First-principles data

We ran DFT (PBE) on Ta₂AsP (Imm2) (+1.5% [010] uniaxial strain) and found that its calculated energy gap is 0.0 eV.
When GaY2BN4 (Pmm2) is calculated with DFT (LDA), the hole effective mass (harmonic mean over directions) is 0.275 m₀.
We ran PET-OMat-S+D3(BJ) (machine-learned potential) on CrSi2 (P6422) (at 1.5 GPa) and found that its lowest q = 0 optical phonon frequency ν_opt (minus sign if imaginary) is 217.7 cm⁻¹.
We ran DFT (r2SCAN) on ScGaO₃ (Cm) and found that its calculated energy gap is 3.6 eV.
We ran DFT (PBE) on Sc2AlN3 (P-3m1) and found that its calculated energy gap is 0.4 eV.
We ran DFT (PBE) on In₂Ga₃AlSb₆ (P3m1) (+3% shear deformation between [11̄00] and [112̄0]) and found that its average nearest-neighbour interatomic distance is 2.716 Å, its minimum first-shell distance around Ga is 2.685 Å and its longest Ga–neighbour distance in the first coordination sphere is 2.752 Å.
When GaAl2B3N6 (Amm2) (at 1 GPa) is calculated with HSE06@PBE, the calculated min. direct gap is 3.553 eV.
When Si₂GeSn (P4̄m2) is calculated with GW (G0W0@PBE), the calculated min. direct gap is 0.654 eV.